Computed values

t-phase HfO₂ (space group P42/nmc) with 6.25 cation% Sc and 6.25 cation% P, fully relaxed, single Hf₂₈Sc₂P₂O₆₄ SQS by LDA (remark: the same calculation in r2SCAN+rVV10 missed its lab check; the tetragonal cell is distorted, and is tetragonal only on average; the cell is held, and may deform if free; linear only in small fields) => mean strain-clamped static permittivity, electronic plus ionic 45.5, smallest principal component of the clamped static dielectric tensor 26.2, intermediate principal value of the clamped static dielectric tensor 36.3, largest eigenvalue of the static dielectric tensor at fixed strain 73.8
tetragonal (P42/nmc) ZrO₂:Ga with Ga at a cation-site fraction of 12.5% and compensating V_O at an O-site fraction of 3.12%, 0% biaxial strain relative to the polar phase's (111) plane, lowest-energy orientation for this phase, one Zr₂₈Ga₄O₆₂ SQS cell by r2SCAN+rVV10 (remark: this method missed its lab check; the tetragonal cell is distorted, and is tetragonal only on average) => mean strain-clamped static permittivity, electronic plus ionic 29.9, static permittivity normal to the film at fixed strain, with its fourfold axis at about 55° to the film's normal 26.1, smallest principal component of the clamped static dielectric tensor 24.0, intermediate principal value of the clamped static dielectric tensor 32.5, largest eigenvalue of the static dielectric tensor at fixed strain 33.0
cation–anion co-doped tetragonal HfO₂ (P42/nmc) with La on 3.12% of cation sites and H on 1.56% of anion sites, fully relaxed, single Hf₃₁LaO₆₃H SQS by r2SCAN+rVV10 (remark: this method missed its lab check; the tetragonal cell is distorted, and is tetragonal only on average; the cell is held, and may deform if free; linear only in small fields; functionals disagree widely) => mean strain-clamped static permittivity, electronic plus ionic 76.1, smallest principal component of the clamped static dielectric tensor 18.5, intermediate principal value of the clamped static dielectric tensor 84.4, largest eigenvalue of the static dielectric tensor at fixed strain 125.5
Si- and Ce-codoped o-Hf₀.₅Zr₀.₅O₂ (Pca2₁), Si at 6.25% and Ce at 6.25% of the cation sublattice, fully relaxed, single Hf₁₄Zr₁₄Si₂Ce₂O₆₄ SQS by LDA => mean strain-clamped static permittivity, electronic plus ionic 26.2, ε_11^S (static, a = long axis) 20.4, low-frequency dielectric constant along [010], clamped cell 26.7, κ along the polar axis c (static, fixed strain) 31.3
P21/c monoclinic phase of HfO₂ with La dopants at 6.25% of cation sites and charge-neutralizing O vacancies at 1.56% of sites, +3% biaxial strain relative to the polar phase's (111) plane, lowest-energy orientation for this phase, one Hf₃₀La₂O₆₃ SQS cell by r2SCAN+rVV10 (remark: not checked against measurements) => mean strain-clamped static permittivity, electronic plus ionic 19.4, static permittivity normal to the film at fixed strain, with its long axis at about 55° to the film's normal, its twofold axis at about 55° to the film's normal and the normal within its obtuse angle 19.3, mean electronic dielectric constant 4.67, smallest principal component of the clamped static dielectric tensor 16.3, intermediate principal value of the clamped static dielectric tensor 19.7, largest eigenvalue of the static dielectric tensor at fixed strain 22.1
N-doped tetragonal (P42/nmc) Hf₀.₅Zr₀.₅O₂ with N on 3.12% of anion sites and charge-compensating O vacancies on 1.56% of O sites, -2% biaxial strain relative to the polar phase's (001) plane, lowest-energy orientation for this phase, one Hf₁₆Zr₁₆O₆₁N₂ SQS cell by r2SCAN+rVV10 (remark: this method missed its lab check; the tetragonal cell is distorted, and is tetragonal only on average) => mean strain-clamped static permittivity, electronic plus ionic 38.0, clamped static out-of-plane κ for a fourfold axis lying in the film plane 55.1, smallest principal component of the clamped static dielectric tensor 19.5, intermediate principal value of the clamped static dielectric tensor 38.9, largest eigenvalue of the static dielectric tensor at fixed strain 55.7
perovskite SrZrO₃ with 1 Bi and 1 Na both substituting for Sr per 8 formula units, most stable configuration found, fully relaxed, Pm symmetry, pseudocubic a ≤ b ≤ c, clamped single-domain values at 0 K by LDA (remark: the same calculation in r2SCAN+rVV10 missed its lab check; a very soft mode makes the permittivity uncertain along one axis; functionals give different space groups; the cell is polar, so this may be a frozen ferroelectric's response) => average total (electronic + ionic) dielectric constant 49.7, ε_s along a 40.3, static relative permittivity along the b axis 61.3, static permittivity parallel to the c axis 47.5
tetragonal (P42/nmc) HfO2 with Ba on 3.12% of the cation sites and Ta on 6.25% of the cation sites, stress-free, one quasi-random Hf29Ta2BaO64 cell by r²SCAN (remark: the same calculation in r2SCAN+rVV10 missed its lab check; the tetragonal cell is distorted, and is tetragonal only on average) => mean strain-clamped static permittivity, electronic plus ionic 30.3, smallest principal component of the clamped static dielectric tensor 23.2, intermediate principal value of the clamped static dielectric tensor 32.3, largest eigenvalue of the static dielectric tensor at fixed strain 35.4
BaTiO₃ in the perovskite structure with 1 Ca and 1 Zr substituting for Ba and Ti, respectively, per 8 f.u., single SQS cell clamped at its stress-free shape and volume, R3m space group, pseudocubic setting with a ≤ b ≤ c, one domain, T = 0 K by r2SCAN+rVV10 with PBEsol's Born charges and ε∞ (remark: this method missed its lab check; the cell is polar, so this may be a frozen ferroelectric's response) => average total (electronic + ionic) dielectric constant 49.5, ε_s along a 49.5, static relative permittivity along the b axis 49.5, static permittivity parallel to the c axis 49.5
t-phase HfO₂ (space group P42/nmc) with 3.12 cation% Sr and 6.25 cation% Nb, fully relaxed, single Hf₂₉Nb₂SrO₆₄ SQS by HSE (remark: the same calculation in r2SCAN+rVV10 missed its lab check; the tetragonal cell is distorted, and is tetragonal only on average) => mean strain-clamped static permittivity, electronic plus ionic 29.0, smallest principal component of the clamped static dielectric tensor 22.0, intermediate principal value of the clamped static dielectric tensor 30.8, largest eigenvalue of the static dielectric tensor at fixed strain 34.1
anatase TiO2 with 2 La for Ti and 1 W for Ti in 16 formula units, lowest arrangement found, stress-free, space group P1, the ideal anatase cell's axes a ≤ b, single domain at 0 K and fixed strain by GGA-PBEsol (remark: the same calculation in r2SCAN+rVV10 missed its lab check; the cell is polar, so this may be a frozen ferroelectric's response) => average total (electronic + ionic) dielectric constant 44.2, ε_s along a 47.1, static relative permittivity along the b axis 59.7, static permittivity parallel to the c axis 25.9
perovskite-structured NaTaO₃, epitaxial (110) film, in-plane biaxial strain of -2%, orthorhombic Pnma, pseudocubic a ≤ b, monodomain, 0 K, strain held fixed by r2SCAN+rVV10 with PBEsol's Born charges and ε∞ (remark: this method missed its lab check; its force constants are noisier than usual; the soft mode is very sensitive to the pseudopotentials) => average total (electronic + ionic) dielectric constant 98.9, zero-frequency dielectric constant for E ⊥ film plane 151, ε_s along a 122, static relative permittivity along the b axis 122, static permittivity parallel to the c axis 52.9
(Ge, Sn) co-doped monoclinic ZrO₂ (P21/c) with 6.25% Ge and 6.25% Sn on the cation sites, fully relaxed, single Zr₂₈Ge₂Sn₂O₆₄ SQS by r2SCAN+rVV10 => mean strain-clamped static permittivity, electronic plus ionic 19.7, smallest principal component of the clamped static dielectric tensor 16.1, intermediate principal value of the clamped static dielectric tensor 19.7, largest eigenvalue of the static dielectric tensor at fixed strain 23.2
SrZrO₃ in the perovskite structure with 1 Na and 1 F substituting for Sr and O, respectively, per 8 f.u., most stable configuration found, fully relaxed, Pm symmetry, pseudocubic a ≤ b ≤ c, clamped single-domain values at 0 K by GGA-PBEsol (remark: the same calculation in r2SCAN+rVV10 missed its lab check; the cell is polar, so this may be a frozen ferroelectric's response; its force constants are noisier than usual) => average total (electronic + ionic) dielectric constant 35.4, ε_s along a 36.8, static relative permittivity along the b axis 33.8, static permittivity parallel to the c axis 35.7
polar orthorhombic (Pca21) HfO2 with La on 12.5% of the cation sites and F on 6.25% of the anion sites, stress-free, one quasi-random Hf28La4O60F4 cell by LDA => mean strain-clamped static permittivity, electronic plus ionic 21.9, ε_11^S (static, a = long axis) 20.0, low-frequency dielectric constant along [010], clamped cell 23.2, κ along the polar axis c (static, fixed strain) 22.6
Mg- and W-codoped o-HfO₂ (Pca2₁), Mg at 6.25% and W at 6.25% of the cation sublattice, fully relaxed, single Hf₂₈Mg₂W₂O₆₄ SQS by LDA => mean strain-clamped static permittivity, electronic plus ionic 22.0, ε_11^S (static, a = long axis) 19.7, low-frequency dielectric constant along [010], clamped cell 24.1, κ along the polar axis c (static, fixed strain) 22.2
perovskite SrTiO3 with 1 Na for Sr and 1 Ta for Ti in 8 formula units, one quasi-random cell, stress-free, space group Cm, pseudocubic axes a ≤ b ≤ c, single domain at 0 K and fixed strain by GGA-PBEsol (remark: the same calculation in r2SCAN+rVV10 missed its lab check; a very soft mode makes the permittivity uncertain along one axis; the cell is polar, so this may be a frozen ferroelectric's response; omits the quantum motion that keeps real SrTiO3 non-polar) => average total (electronic + ionic) dielectric constant 135, ε_s along a 124, static relative permittivity along the b axis 141, static permittivity parallel to the c axis 141
potassium- and Ta-codoped perovskite CaTiO₃ (1 K for Ca, 1 Ta for Ti, 8 f.u.), single quasirandom supercell, lattice fixed at its zero-stress parameters, P1 symmetry, a ≤ b ≤ c in pseudocubic notation, single-domain state at 0 K by GGA-PBEsol (remark: the same calculation in r2SCAN+rVV10 missed its lab check; the perovskite cell's tilts and polarity may come from its cation order; the cell is polar, so this may be a frozen ferroelectric's response; r2SCAN+rVV10 overestimates undoped CaTiO3's permittivity) => average total (electronic + ionic) dielectric constant 167, ε_s along a 237, static relative permittivity along the b axis 177, static permittivity parallel to the c axis 87.0